Computed values

At the RPBE-D3//r2SCAN+rVV10 level, InMe3 adsorbed on bare zinc-blende ZnS(110) (coverage 0.82 per nm², intact) (remark: the same calculation in r2SCAN+rVV10 missed its lab check) shows an adsorption energy (negative if bound) of -0.95 eV. According to HSE06 on r2SCAN geometries, an O atom (bonded to 1 Ga and 2 Zn; 3.73 Å from the defect) at an O vacancy with one H 2.3 Å away (charge -1; as H on metal; the missing O was bonded to 3 In and 1 Ga; the metals nearest to the vacant site are In at 1.9 Å, In at 1.9 Å, Ga at 2.1 Å, In at 2.6 Å and Ga at 3.6 Å) in amorphous InGaZnO4 (a-InGaZnO4) (remark: such values missed their lab check; a learned potential made the glass; it may ionize in a larger cell; metals trap two of the electrons, and in HSE06 such forms are almost never as stable as charge +1) has a quadrupole coupling C_Q of ¹⁷O of 2.92 MHz. At the rev-vdW-DF2 level, the band of the O-H stretch of hydrogen-bonded OH bonded to two Hf (the lower in wavenumber of 2 such; one mode per cell) at the reacting site before the step O-H* + O-HfCl3* → (O)2HfCl2* + HCl (earlier: HfCl4 binds at O-H and loses Cl as HCl; one surface proton had also moved) on hydroxylated (001) surface of monoclinic HfO2 with 7.6 bridging OH groups per nm² (simulation cell of 1.1 nm²) (remark: not checked against measurements) shows an infrared intensity (per cell, field normal to the surface) of 0.3 km/mol. According to DFT-HSE06, Ca on Ga's site next to P on N's site in wurtzite GaN in P63mc (charge 0, spin 1/2, about C3v symmetry, nucleus: Ga with 4 N at 1.96 to 1.97 Å, 3.06 Å from the atom with the most spin) has a quadrupole coupling eQVzz/h of ⁶⁹Ga of 1.12 MHz, a field-gradient asymmetry η of 0.00, a net spin on the atom (in its Voronoi cell) of 0.001 electrons, a net s spin on the atom (in its PAW sphere) of -0.001 electrons and a net p spin on the atom (in its PAW sphere) of -0.004 electrons.